r2SCAN gives CaU2WO10 [P1] a net spin moment of 0.00 μB/atom. r2SCAN+rVV10 gives LaHgCd [P63/mmc] a volume per atom of 26.0 Å^3/atom. r2SCAN gives YZrSn [Pnma] a shear modulus of 44 GPa and a Young's modulus E of 112 GPa. HSE06 gives TlOF [Pmn2_1] a net spin moment of 0.00 μB/atom. r2SCAN+rVV10 predicts that Cs2LiScBr6 [Fm-3m] has a theoretical band gap Eg of 3.41 eV. r2SCAN gives RbPt2S3 [P-3m1] a volume per atom of 24.7 Å^3/atom. r2SCAN gives Zr8O [P-3m1] a net spin moment of 0.00 μB/atom. r2SCAN gives CaB2C6 [Cmmm] a net spin moment of 0.00 μB/atom. r2SCAN+rVV10 predicts that CsHgSbTe3 [Cc] has a net spin moment of 0.00 μB/atom. r2SCAN gives Ba2HfTiO6 [Fm-3m] a net spin moment of 0.00 μB/atom. r2SCAN+rVV10 gives CuScS2 [P3m1] a net spin moment of 0.00 μB/atom. a learned potential, which relaxed it where DFT didn't predicts that YIrH6 [R-3m] has a MLIP equilibrium volume V0 of 8.30 Å^3/atom, a formation energy of the structure optimised solely with a machine-learnt potential of -0.389 eV per atom and a MLIP E_hull (MLIP-relaxed structure) of 73 meV per atom. r2SCAN predicts that BaCaAg [Pnma] has an E_form of -0.18 eV per atom. r2SCAN gives Y6PoO12 [R-3] an E_form of -3.29 eV per atom. PBE gives Er3Pd2Al3Ge [P-62m] a ρ of 8.00 g cm⁻³, an energy relative to the most stable decomposition products of 87 meV per atom and a density of states at the Fermi level of 0.31 per eV per atom. HSEsol predicts that Tl3BO3 [P63/m] has a theoretical minimum direct energy gap of 2.10 eV, a bandgap calculated with spin–orbit coupling (SOC) of 1.90 eV, a ρ of 8.24 g cm⁻³ and an energy relative to the most stable decomposition products of -35 meV per atom.